Computed values

formula, space group, method, computed band gap [eV]
Cd3Mg3S5Te, No. 156, revPBE0, 1.8
TiMoN2, No. 174, LDA, 0.0